Compound	Case	Theory	Remark	Result
a shorted capacitor of polar (Pca21) Hf0.5Zr0.5O2 (001) between N-ended TiN(111) electrodes	8 cation planes thick, ordered alloy, rock-salt TiN strained to fit the film, abrupt single-domain model, polarization counted from cubic fluorite, with 1 O removed for each outermost cation at its top interface, at the top electrode	PBEsol on r²SCAN+rVV10 geometries	the same calculation in r2SCAN+rVV10 missed its lab check; an electrode reconstructed; includes any change in the interface's bonding	electron barrier change ΔΦ_n upon polarization switching (away from the electrode minus toward it) 1.53 eV
ferroelectric o-phase (Pca21) Hf0.5Zr0.5O2 (001) layer between two grounded Mo (110) contacts	8 cation planes thick, ordered alloy, bcc Mo strained to fit the film, abrupt single-domain model, polarization counted from cubic fluorite, with Ru in place of the metal of the electrode's first plane at its top interface, at the bottom electrode	LDA on r²SCAN+rVV10 geometries	the same calculation in r2SCAN+rVV10 missed its lab check; an electrode reconstructed; includes any change in the interface's bonding	electron barrier change ΔΦ_n upon polarization switching (away from the electrode minus toward it) 0.20 eV
shorted ferroelectric capacitor with P4mm PbZr0.5Ti0.5O3(001) meeting the terminal Ir plane of IrAl(001) at both interfaces	16 cation planes thick, ending in (Zr,Ti)O2 below and PbO above, ordered alloy, CsCl-type IrAl strained to fit the film, abrupt single-domain model, at the bottom electrode	PBEsol with a finer k-mesh on r²SCAN+rVV10 geometries	the same calculation in r2SCAN+rVV10 missed its lab check; the electrode is strained by up to 5.7%; sensitive to the k-mesh; carriers spilled into the film in r2SCAN+rVV10, so barriers and fields reflect a pinned band edge, not the interface; includes any change in the interface's bonding	electron barrier change ΔΦ_n upon polarization switching (away from the electrode minus toward it) 1.32 eV
ferroelectric o-phase (Pca21) Hf0.5Zr0.5O2 (111) layer between two grounded Ru (0001) contacts	6 cation planes thick, ordered alloy, hcp Ru strained to fit the film, abrupt single-domain model, polarization counted from cubic fluorite, with Al in place of the metal of the electrode's first plane at its top interface, at the top electrode	RPBE on r²SCAN+rVV10 geometries	the same calculation in r2SCAN+rVV10 missed its lab check; includes any change in the interface's bonding	electron barrier change ΔΦ_n upon polarization switching (away from the electrode minus toward it) -0.20 eV
ferroelectric o-phase (Pca21) HfO2 (001) layer between two grounded W (110) contacts	8 cation planes thick, bcc W strained to fit the film, abrupt single-domain model, polarization counted from cubic fluorite, with 1 O added for each outermost cation at its top interface, at the top electrode	PBEsol on r²SCAN+rVV10 geometries	the same calculation in r2SCAN+rVV10 missed its lab check; includes any change in the interface's bonding	electron barrier change ΔΦ_n upon polarization switching (away from the electrode minus toward it) 0.27 eV
a shorted capacitor of polar (Pca21) Hf0.5Zr0.5O2 (001) between RuAl(110) electrodes	8 cation planes thick, ordered alloy, CsCl-type RuAl strained to fit the film, abrupt single-domain model, polarization counted from cubic fluorite, with 1/2 F added for each outermost cation at its top interface, at the bottom electrode	spin-polarized r²SCAN+rVV10 on geometries relaxed without spin	the same calculation in r2SCAN+rVV10 missed its lab check; includes any change in the interface's bonding	electron barrier change ΔΦ_n upon polarization switching (away from the electrode minus toward it) -0.02 eV
ferroelectric Pca2_1 HfO2(001) film sandwiched between Nb-terminated NbN(111) electrodes under short-circuit conditions	single-domain slab with 8 cation planes, rock-salt-structured NbN strained to match it, abrupt contacts, P = 0 for cubic fluorite	RPBE on r²SCAN+rVV10 geometries	the same calculation in r2SCAN+rVV10 missed its lab check; includes any change in the interface's bonding	electron barrier change ΔΦ_n upon polarization switching (away from the electrode minus toward it) -0.83 eV
a shorted capacitor of wurtzite Ga0.67Sc0.33N (0001) between Al-ended RhAl(001) electrodes	8 cation planes thick, ordered alloy with zigzag chains of the rarer cation, CsCl-type RhAl strained to fit the film, abrupt single-domain model	LDA on r²SCAN+rVV10 geometries	the same calculation in r2SCAN+rVV10 missed its lab check; includes any change in the interface's bonding	electron barrier change ΔΦ_n upon polarization switching (away from the electrode minus toward it) -1.13 eV
short-circuited metal-insulator-metal stack (metal: Pt(111), insulator: wurtzite Al0.67Sc0.33N(0001))	8 cation planes thick, ordered alloy with zigzag chains of the rarer cation, fcc Pt strained to fit the film, abrupt single-domain model, with Ta in place of the metal of the electrode's first plane at its top interface, at the bottom electrode	RPBE on r²SCAN+rVV10 geometries	the same calculation in r2SCAN+rVV10 missed its lab check; an electrode reconstructed; includes any change in the interface's bonding	electron barrier change ΔΦ_n upon polarization switching (away from the electrode minus toward it) -0.38 eV
wurtzite Ga0.67Sc0.33N(0001) capacitor with B-terminated TiB2(0001) electrodes under short-circuit boundary conditions	8 cation layers, ordered alloy with the minority cation in zigzag chains, AlB2-structure TiB2 electrodes strained to the film's in-plane lattice, single domain	r²SCAN+rVV10	this method missed its lab check; the electrode is strained by up to 5.3%; an electrode reconstructed; an interface reacted; includes any change in the interface's bonding	electron barrier change ΔΦ_n upon polarization switching (away from the electrode minus toward it) -0.94 eV; effective screening length of the metal–ferroelectric interface -0.034 angstrom
Zr(0001)/w-ZnO(0001)/Zr(0001) junction in short circuit	8 cation planes thick, hcp Zr strained to fit the film, single domain	PBEsol with a finer k-mesh on r²SCAN+rVV10 geometries	the same calculation in r2SCAN+rVV10 missed its lab check; an interface reacted; sensitive to the k-mesh; a band edge is near the Fermi level in r2SCAN+rVV10, so carriers may spill into the film; includes any change in the interface's bonding	electron barrier change ΔΦ_n upon polarization switching (away from the electrode minus toward it) -0.05 eV
wurtzite-phase Al0.86B0.14N(0001) film with top and bottom WSi2(110) electrodes shorted together	8 cation planes thick, ordered alloy with zigzag chains of the rarer cation, tetragonal WSi2 strained to fit the film, single domain	TASK on r²SCAN+rVV10 geometries	the same calculation in r2SCAN+rVV10 missed its lab check; an interface reacted; includes any change in the interface's bonding	electron barrier change ΔΦ_n upon polarization switching (away from the electrode minus toward it) 0.57 eV
Ru(0001)/w-Zn0.67Mg0.33O(0001)/Ru(0001) junction in short circuit	ordered-alloy slab of 8 cation planes, minority cations forming zigzag chains, hcp Ru strained to be commensurate with the slab, abrupt single-domain approximation	RPBE on r²SCAN+rVV10 geometries	the same calculation in r2SCAN+rVV10 missed its lab check; a band edge is near the Fermi level in r2SCAN+rVV10, so carriers may spill into the film; includes any change in the interface's bonding	electron barrier change ΔΦ_n upon polarization switching (away from the electrode minus toward it) -0.99 eV
a shorted capacitor of wurtzite Al0.67Sc0.33N (0001) on Mo(110) and under W(110)	8 cation planes thick, ordered alloy with zigzag chains of the rarer cation, bcc Mo and bcc W strained to fit the film, abrupt single-domain model, at the top electrode	RPBE on r²SCAN+rVV10 geometries	the same calculation in r2SCAN+rVV10 missed its lab check; includes any change in the interface's bonding	electron barrier change ΔΦ_n upon polarization switching (away from the electrode minus toward it) -0.52 eV
ferroelectric o-phase (Pca21) HfO2 (001) layer between two grounded Ta (110) contacts	8 cation monolayers, bcc tantalum epitaxially strained to the film, atomically sharp interfaces, single domain, P measured from cubic fluorite	PBEsol with a finer k-mesh on r²SCAN+rVV10 geometries	the same calculation in r2SCAN+rVV10 missed its lab check; includes any change in the interface's bonding	electron barrier change ΔΦ_n upon polarization switching (away from the electrode minus toward it) -0.63 eV
a shorted capacitor of wurtzite AlN (0001) between Pt(111) electrodes	8 cation planes thick, fcc Pt strained to fit the film, abrupt single-domain model, with 1/3 N removed and 1/3 O added for each outermost cation at its top interface, at the top electrode	LDA on r²SCAN+rVV10 geometries	the same calculation in r2SCAN+rVV10 missed its lab check; an electrode reconstructed; includes any change in the interface's bonding	electron barrier change ΔΦ_n upon polarization switching (away from the electrode minus toward it) 0.68 eV
ferroelectric o-phase (Pca21) ZrO2 (111) layer between two grounded Ru (0001) contacts	6 cation planes thick, hcp Ru strained to fit the film, abrupt single-domain model, polarization counted from cubic fluorite, with 1/2 N added for each outermost cation at its top interface, at the bottom electrode	r²SCAN+rVV10	this method missed its lab check; includes any change in the interface's bonding	electron barrier change ΔΦ_n upon polarization switching (away from the electrode minus toward it) -0.19 eV; effective screening length of the metal–ferroelectric interface -0.024 angstrom
ferroelectric Pca2_1 ZrO2(001) film sandwiched between Ti-terminated TiN(111) electrodes under short-circuit conditions	single-domain slab with 10 cation planes, rock-salt-structured TiN strained to match it, abrupt contacts, P = 0 for cubic fluorite	TASK on r²SCAN+rVV10 geometries	the same calculation in r2SCAN+rVV10 missed its lab check; a band edge is near the Fermi level in r2SCAN+rVV10, so carriers may spill into the film; electrons in the film probably pin an interface's barrier; includes any change in the interface's bonding	electron barrier change ΔΦ_n upon polarization switching (away from the electrode minus toward it) 0.96 eV
ferroelectric Pca2_1 HfO2(001) film sandwiched between C-terminated TaC(111) electrodes under short-circuit conditions	8 cation planes thick, rock-salt TaC strained to fit the film, single domain, polarization counted from cubic fluorite	LDA on r²SCAN+rVV10 geometries	the same calculation in r2SCAN+rVV10 missed its lab check; an electrode reconstructed; an interface reacted; includes any change in the interface's bonding	electron barrier change ΔΦ_n upon polarization switching (away from the electrode minus toward it) -0.83 eV
ferroelectric o-phase (Pca21) Hf0.5Zr0.5O2 (001) layer between two grounded W (110) contacts	8 cation planes thick, ordered alloy, bcc W strained to fit the film, abrupt single-domain model, polarization counted from cubic fluorite, with 1/6 O removed for each outermost cation at its top interface, at the top electrode	TASK on r²SCAN+rVV10 geometries	the same calculation in r2SCAN+rVV10 missed its lab check; includes any change in the interface's bonding	electron barrier change ΔΦ_n upon polarization switching (away from the electrode minus toward it) -0.42 eV
ferroelectric o-phase (Pca21) ZrO2 (001) layer between two grounded Ir (111) contacts	8 cation layers thick, fcc Ir strained to match the film, abrupt interfaces, single domain, polarization referenced to cubic fluorite	r²SCAN+rVV10	this method missed its lab check; the electrode is strained by up to 6.2%; includes any change in the interface's bonding	electron barrier change ΔΦ_n upon polarization switching (away from the electrode minus toward it) 0.04 eV; effective screening length of the metal–ferroelectric interface 0.003 angstrom
ferroelectric o-phase (Pca21) ZrO2 (001) layer between two grounded Cr (110) contacts	8 cation monolayers, bcc chromium epitaxially strained to the film, atomically sharp interfaces, single domain, P measured from cubic fluorite	PBEsol on r²SCAN+rVV10 geometries	the same calculation in r2SCAN+rVV10 missed its lab check; includes any change in the interface's bonding	electron barrier change ΔΦ_n upon polarization switching (away from the electrode minus toward it) 0.15 eV
short-circuited Pd(111)/ZrO2(111)/Pd(111) capacitor with the film in the ferroelectric Pca2_1 phase	6 cation layers thick, fcc Pd strained to match the film, abrupt interfaces, single domain, polarization referenced to cubic fluorite	PBEsol with a finer k-mesh on r²SCAN+rVV10 geometries	the same calculation in r2SCAN+rVV10 missed its lab check; includes any change in the interface's bonding	electron barrier change ΔΦ_n upon polarization switching (away from the electrode minus toward it) 0.14 eV
a shorted capacitor of polar (Pca21) HfO2 (001) between Mo(110) electrodes	8 cation planes thick, bcc Mo strained to fit the film, abrupt single-domain model, polarization counted from cubic fluorite, with 1/2 H added for each outermost cation at its top interface, at the bottom electrode	PBEsol on r²SCAN+rVV10 geometries	the same calculation in r2SCAN+rVV10 missed its lab check; includes any change in the interface's bonding	electron barrier change ΔΦ_n upon polarization switching (away from the electrode minus toward it) -0.42 eV
(0001)-oriented wurtzite ZnO between short-circuited oxygen-terminated IrO2(101) electrodes	8 cation planes thick, rutile IrO2 strained to fit the film, abrupt single-domain model	PBEsol on r²SCAN+rVV10 geometries	the same calculation in r2SCAN+rVV10 missed its lab check; sensitive to spin; a band edge is near the Fermi level in r2SCAN+rVV10, so carriers may spill into the film; includes any change in the interface's bonding	electron barrier change ΔΦ_n upon polarization switching (away from the electrode minus toward it) 0.59 eV
a shorted capacitor of polar (Pca21) Hf0.5Zr0.5O2 (111) between Ir(111) electrodes	6 cation planes thick, ordered alloy, fcc Ir strained to fit the film, abrupt single-domain model, polarization counted from cubic fluorite, with 1/2 N added for each outermost cation at its top interface, at the top electrode	PBEsol with a finer k-mesh on r²SCAN+rVV10 geometries	the same calculation in r2SCAN+rVV10 missed its lab check; includes any change in the interface's bonding	electron barrier change ΔΦ_n upon polarization switching (away from the electrode minus toward it) 0.47 eV
a shorted capacitor of wurtzite Al0.67Sc0.33N (0001) between Mo(110) electrodes	8 cation planes thick, ordered alloy with zigzag chains of the rarer cation, bcc Mo strained to fit the film, abrupt single-domain model, with 1/3 N removed and 1/3 O added for each outermost cation at its top interface, at the top electrode	r²SCAN+rVV10	this method missed its lab check; includes any change in the interface's bonding	electron barrier change ΔΦ_n upon polarization switching (away from the electrode minus toward it) 0.20 eV; effective screening length of the metal–ferroelectric interface 0.008 angstrom
a shorted capacitor of polar (Pca21) HfO2 (111) between Ru(0001) electrodes	6 cation planes thick, hcp Ru strained to fit the film, abrupt single-domain model, polarization counted from cubic fluorite, with 1/2 H added for each outermost cation at its top interface, at the bottom electrode	RPBE on r²SCAN+rVV10 geometries	the same calculation in r2SCAN+rVV10 missed its lab check; includes any change in the interface's bonding	electron barrier change ΔΦ_n upon polarization switching (away from the electrode minus toward it) -0.20 eV
a shorted capacitor of polar (Pca21) Hf0.5Zr0.5O2 (001) between NiO2-ended LaNiO3(001) electrodes	8 cation planes thick, ordered alloy, cubic perovskite LaNiO3 strained to fit the film, abrupt single-domain model, polarization counted from cubic fluorite	PBEsol on r²SCAN+rVV10 geometries	the same calculation in r2SCAN+rVV10 missed its lab check; the electrode is strained by up to 6.2%; an electrode reconstructed; a band edge is near the Fermi level in r2SCAN+rVV10, so carriers may spill into the film; includes any change in the interface's bonding	electron barrier change ΔΦ_n upon polarization switching (away from the electrode minus toward it) 0.02 eV
(0001)-oriented wurtzite Zn0.67Mg0.33O between short-circuited nitrogen-terminated HfN(111) electrodes	ferroelectric: 8 cation layers, single domain, ordering: zigzag minority-cation chains, electrodes: rock-salt HfN strained to the ferroelectric, interfaces: abrupt	RPBE on r²SCAN+rVV10 geometries	the same calculation in r2SCAN+rVV10 missed its lab check; an electrode reconstructed; a band edge is near the Fermi level in r2SCAN+rVV10, so carriers may spill into the film; includes any change in the interface's bonding	electron barrier change ΔΦ_n upon polarization switching (away from the electrode minus toward it) 0.60 eV
short-circuited metal-insulator-metal stack (metal: Cu(111), insulator: wurtzite Al0.86B0.14N(0001))	monodomain ferroelectric 8 cation layers thick, fcc Cu strained to be commensurate with it, less abundant cation ordered into zigzag chains, sharp interfaces	r²SCAN+rVV10	this method missed its lab check; the electrode is strained by up to 6.1%; includes any change in the interface's bonding	electron barrier change ΔΦ_n upon polarization switching (away from the electrode minus toward it) 0.61 eV; effective screening length of the metal–ferroelectric interface 0.020 angstrom
shorted capacitor of polar (Pca21) Hf0.5Zr0.5O2 (001) on Ti-ended TiN(111) and under Ir(111)	8 cation planes thick, ordered alloy, rock-salt TiN and fcc Ir strained to fit the film, abrupt single-domain model, polarization counted from cubic fluorite, at the top electrode	PBEsol with a finer k-mesh on r²SCAN+rVV10 geometries	the same calculation in r2SCAN+rVV10 missed its lab check; the top electrode is strained by up to 6.9%; includes any change in the interface's bonding	electron barrier change ΔΦ_n upon polarization switching (away from the electrode minus toward it) -0.81 eV